First-principles data

* Hf<sub>6</sub>SnSb<sub>2</sub> [P-62m, no. 189]: r2SCAN EFG V<sub>zz</sub> (Sn) -12.6 ×10²¹ V/m², electric field gradient asymmetry η at the tin nucleus 0.00, EFG V<sub>zz</sub> (Sb) 4.82 ×10²¹ V/m², electric field gradient asymmetry η at the antimony nucleus 0.00, Sb NQCC (absolute value) 63.3 MHz, highest Sb NQR frequency 19.0 MHz
* DyY<sub>2</sub>In<sub>3</sub>Te<sub>6</sub> [C2/m, no. 12]: r²SCAN+rVV10 heat of formation -1.14 eV per atom